First-principles data

ordered TaW0.5Mo0.5 in Fm-3m, No. 225 by OFR2 => average volume per atom 16.5 Å³/atom